crystal, system, theory, remark, result
O vacancy near the interface of amorphous SiO₂ on monolayer MoS₂, "within a-SiO₂, 2.7 Å beyond interface 1, first shell of 2 Si", HSE06+D3(BJ), one site in one model, total spin magnetisation in charge state +2 0.00 μ_B; shortest Si-Si distance across the vacancy in charge state +2 5.41 Å
interstitial O near the a-HfO₂/a-InGaZnO₄ interface, "0.5 Å into the amorphous HfO2 from interface 1, bonded to 1 O + 1 Zn at charge +2, bonded to 1 Hf + 1 In + 1 Zn at charge -2", HSE06, one site in one model, "total spin magnetisation in charge state 0 0.00 μ_B; closest-neighbor bond length of the O atom, to another O, charge state 0 1.455 Å; IAO charge of the O atom, charge state 0 -0.54 e"
C/h-BN (one atom on a free-standing monolayer with a single B vacancy), at its landing site, HSE06-D3(BJ) on r²SCAN+rVV10 geometries, -, net magnetic moment 1 μ_B; computed Γ-point energy gap E_g in a supercell with 71 sheet atoms 2.30 eV
O2 on Se's site in free-standing monolayer GaSe, -, HSE06, "such sites, shapes and spins missed their lab check", total spin magnetization for charge state 0 0.0 μ_B; total spin magnetization for charge state -1 1 μ_B; total spin magnetization for charge state -2 0.0 μ_B
interstitial O near the interface of amorphous Al2O3 on amorphous InGa3Zn2O8, "2.9 Å into the amorphous Al2O3 from interface 2, bonded to 4 Al at charge +2, bonded to 3 Al at charge -2", HSE06, one site in one model, "total spin magnetisation in charge state +1 1 μ_B; length of the shortest bond formed by the O atom, with Al, charge state +1 1.871 Å; IAO charge of the O atom, charge state +1 -0.87 e; maximum Hirshfeld spin moment on a single atom (O), charge state +1 0.75 μ_B"
interstitial O near the a-Al₂O₃/a-InGaZn₄O₇ interface, "in a-InGaZn₄O₇, 0.6 Å from interface 2, bonded to 1 In, 1 O and 1 Zn for q = 0, to 1 Al, 2 In and 1 Zn for q = -2", HSE06, one site in one model, "total spin magnetisation in charge state 0 0.00 μ_B; closest-neighbor bond length of the O atom, to another O, charge state 0 1.459 Å; IAO charge of the O atom, charge state 0 -0.55 e"
Be on In's site in free-standing monolayer InSe, -, HSE06, "such sites, shapes and spins missed their lab check", total spin magnetization for charge state +1 0.0 μ_B; nearest-neighbor Be–Se distance in charge state +1 2.15 Å; Bader charge of Be for the defect in charge state +1 1.62 e; total spin magnetization for charge state 0 1 μ_B; nearest-neighbor Be–Se distance in charge state 0 2.20 Å; Bader charge of Be for the defect in charge state 0 1.53 e
"N vacancy near the interface, SiO₂ on Si₃N₄", "within a-Si₃N₄, 0.7 Å beyond interface 1, first shell of 3 Si", HSE06, one site in one model, total spin magnetisation in charge state -1 0.00 μ_B; shortest Si-Si distance across the vacancy in charge state -1 2.37 Å
extra indium atom in amorphous SiOₓ where x = 1.5, "charge state q = +3, lowest-energy site per supercell, averaged over supercells", r²SCAN, the glass is a bond-switching model; charge or spin leaves the guest in some cells, total spin magnetic moment 0 μ_B
"O vacancy near the SiO₂/strained-Si₀.₅Ge₀.₅(001) interface, strain set by Si", "within a-SiO₂, 0.7 Å beyond interface 2, first shell of 2 Si", HSE06, one site in one model, "total spin magnetisation in charge state +1 1 μ_B; shortest Si-Si distance across the vacancy in charge state +1 4.27 Å; maximum Hirshfeld spin moment on a single atom (Si), charge state +1 0.56 μ_B"
in-layer Se interstitial defect in free-standing ML 2H-WSe₂, -, HSE06, "the same atoms are lower as another defect; may be a broken-symmetry spin state; such sites, shapes and spins missed their lab check", total spin magnetization for charge state -1 1 μ_B
"three-coordinated Si defect (2 × Si, 1 × O neighbors) near the interface of Si(001) with Al₂O₃", "0.6 Å deep in Si, interface 1, top Al₂O₃/Si(001) interface", HSE06, one site in one model, "total spin magnetisation in charge state +1 0.00 μ_B; length of the shortest bond formed by the Si atom, with O, charge state +1 1.695 Å; IAO charge of the Si atom, charge state +1 0.97 e"
H interstitial close to the Si(001)/Si₃N₄ interface, "d = 7.2 Å into Si from interface 1, 2-fold Si coordination for q = +1, 1-fold for q = -1", HSE06, one site in one model, "total spin magnetisation in charge state -1 0.00 μ_B; length of the shortest bond formed by the H atom, with Si, charge state -1 1.678 Å; IAO charge of the H atom, charge state -1 -0.23 e"
one S atom on unsupported monolayer graphene containing a six-atom ring vacancy with substitutional N at its 6 edge sites, at its landing site, r²SCAN+rVV10, the spin state depends on the k-mesh, net magnetic moment 1.95 μ_B
platinum ad-atom on a single freestanding sheet of 2H-phase MoTe₂, -, HSE06, "the same atoms are lower as another defect; such sites, shapes and spins missed their lab check", total spin magnetization for charge state 0 0.0 μ_B; nearest-neighbor Pt–Te distance in charge state 0 2.53 Å; h_Pt above the outer atomic plane (q = 0) 1.18 Å; Bader charge of Pt for the defect in charge state 0 -0.51 e; total spin magnetization for charge state -1 1 μ_B; nearest-neighbor Pt–Te distance in charge state -1 2.53 Å
"missing O atom with F added, near the boundary of amorphous SiO₂ on amorphous InGaZnO₄", 6.4 Å into the a-InGaZnO₄ from interface 1, HSE06, one site in one model, "total spin magnetisation in charge state +1 0.00 μ_B; length of the shortest bond formed by the F atom, with Ga, charge state +1 1.911 Å; IAO charge of the F atom, charge state +1 -0.52 e"
N replacing one S atom in isolated 1L puckered GeS, -, HSE06, "such sites, shapes and spins missed their lab check", total spin magnetization for charge state -1 0.0 μ_B; nearest-neighbor N–Ge distance in charge state -1 1.89 Å; Bader charge of N for the defect in charge state -1 -1.62 e
"h-BN (monolayer, free-standing), defect: In_B", -, HSE06, "such sites, shapes and spins missed their lab check", total spin magnetization for charge state 0 0.0 μ_B; nearest-neighbor In–N distance in charge state 0 1.97 Å; Bader charge of In for the defect in charge state 0 1.62 e; total spin magnetization for charge state -1 1 μ_B; nearest-neighbor In–N distance in charge state -1 2.09 Å; Bader charge of In for the defect in charge state -1 1.11 e
an N dangling bond (backed by two Si) with added H near the interface of Si2N2O on Si(001), 0.4 Å into the amorphous Si2N2O from interface 1, HSE06, one site in one model, "total spin magnetisation in charge state +1 1 μ_B; maximum Hirshfeld spin moment on a single atom (Si), charge state +1 0.22 μ_B"
single Ti adatom on a freestanding 1T-ZrS₂ monolayer, -, HSE06, "such sites, shapes and spins missed their lab check", total spin magnetization for charge state -1 1 μ_B; nearest-neighbor Ti–S distance in charge state -1 2.33 Å; h_Ti above the outer atomic plane (q = -1) 0.86 Å; Bader charge of Ti for the defect in charge state -1 1.29 e; total spin magnetization for charge state -2 0.0 μ_B; nearest-neighbor Ti–S distance in charge state -2 2.30 Å
"O-vacancy defect with NH added, near the a-Al₂O₃/a-InGaZnO₄ heterointerface", 0.7 Å into the a-InGaZnO₄ from interface 2, HSE06, one site in one model; the passivant doesn't stay bonded at the defect, total spin magnetisation in charge state +2 0.00 μ_B
interstitial H near the interface of SiO2 on Si(001) under 1.5% biaxial compression, "0.5 Å from interface 1 in a-SiO₂, bonded to 1 Si for q = +1 and to 1 Si for q = -1", HSE06, one site in one model, "total spin magnetisation in charge state -1 0.00 μ_B; length of the shortest bond formed by the H atom, with Si, charge state -1 1.486 Å; IAO charge of the H atom, charge state -1 -0.18 e"
O substituting for S in free-standing monolayer 1T-PtS₂, -, HSE06, "such sites, shapes and spins missed their lab check", total spin magnetization for charge state -1 1 μ_B; nearest-neighbor O–Pt distance in charge state -1 2.15 Å; Bader charge of O for the defect in charge state -1 -0.87 e
N vacancy in the interfacial region of pseudomorphic Al₀.₅Ga₀.₅N on GaN(0001), "Al₀.₅Ga₀.₅N side of interface 1, which is the Ga-polar (0001) face of GaN, 1.0 Å in, 1 Al + 3 Ga nearest neighbours", HSE06, one site in one model, total spin magnetisation in charge state +1 0.00 μ_B; shortest Ga-Ga distance across the vacancy in charge state +1 3.16 Å
As on P's site in free-standing monolayer phosphorene, -, HSE06, "such sites, shapes and spins missed their lab check", total spin magnetization for charge state 0 0.0 μ_B; nearest-neighbor As–P distance in charge state 0 2.33 Å; Bader charge of As for the defect in charge state 0 0.25 e
P on S's site beside a vacancy of S across the layer in free-standing monolayer 2H-WS₂, -, HSE06, "such sites, shapes and spins missed their lab check", total spin magnetization for charge state +1 0.0 μ_B; nearest-neighbor P–W distance in charge state +1 2.28 Å; Bader charge of P for the defect in charge state +1 -0.65 e; total spin magnetization for charge state 0 1 μ_B; nearest-neighbor P–W distance in charge state 0 2.35 Å; Bader charge of P for the defect in charge state 0 -0.59 e
H interstitial near the SiO₂/4H-SiC(11̄00) interface, "2.0 Å into the 4H-SiC from interface 1, bonded to 1 C + 1 Si at charge +1, bonded to 1 C at charge -1", HSE06, one site in one model, "total spin magnetisation in charge state -1 0.00 μ_B; length of the shortest bond formed by the H atom, with C, charge state -1 1.105 Å; IAO charge of the H atom, charge state -1 0.13 e"
He/h-BN (one atom on a free-standing monolayer with a single N vacancy), "the relaxed defect's two sides differ, and one is called the upper, in its physisorption well on the upper side", RPBE-D3(0) on r²SCAN+rVV10 geometries, -, net magnetic moment 1 μ_B
interfacial Si dangling bond with two Si and one Ge neighbours at HfO₂/SiO₂ on Si₀.₇₅Ge₀.₂₅(001) coherently strained to Si, "distance into Si₀.₇₅Ge₀.₂₅ from interface 1: 0.5 Å (upper (001) face of Si₀.₇₅Ge₀.₂₅, SiO₂ overlayer)", HSE06, one site in one model, "total spin magnetisation in charge state 0 1 μ_B; closest-neighbor bond length of the Si atom, to another Si, charge state 0 2.346 Å; IAO charge of the Si atom, charge state 0 -0.02 e; maximum Hirshfeld spin moment on a single atom (Si), charge state 0 0.59 μ_B"
Ni on Se's site in free-standing monolayer 2H-MoSe2, -, HSE06, "may be a broken-symmetry spin state; such sites, shapes and spins missed their lab check", total spin magnetization for charge state 0 0.0 μ_B
Ge replacing one Sn atom in isolated 1L puckered SnS, -, HSE06, "such sites, shapes and spins missed their lab check", total spin magnetization for charge state 0 0.0 μ_B; nearest-neighbor Ge–S distance in charge state 0 2.38 Å; Bader charge of Ge for the defect in charge state 0 0.91 e
oxygen vacancy near the a-Hf₀.₅Zr₀.₅O₂/a-SiO₂ interface, "d = 0.3 Å from interface 1 into a-Hf₀.₅Zr₀.₅O₂, first shell 1 Si / 1 Zr", HSE06, one site in one model, "total spin magnetisation in charge state +1 1 μ_B; shortest distance between neighboring atoms across the vacancy, Si-Zr, charge state +1 3.31 Å; maximum Hirshfeld spin moment on a single atom (Si), charge state +1 0.51 μ_B"